First-principles data

1. rock-salt LaSb [Fm-3m], (110) surface, 6.8 Å film: DFT (PBEsol) surface energy σ 1.09 J/m^2
2. orthorhombic Ag₂PdO₂ [Immm], (010) facet, 11.4 Å film: MACE-MPA-0 (machine-learned potential) surface energy σ 0.69 J/m^2